Tl2Mg(SO4)2·6H2O [P21/c] by DFT-r2SCAN → formation enthalpy -1.34 eV/atom
tetragonal TiFeGe [No. 139] by DFT-r2SCAN → formation enthalpy -0.50 eV/atom
cubic elpasolite Cs2NaGdF6 by DFT-r2SCAN → formation enthalpy -3.55 eV/atom
tetragonal silver hexafluoroantimonate (AgSbF6) [No. 132] by DFT-r2SCAN → formation enthalpy -2.22 eV/atom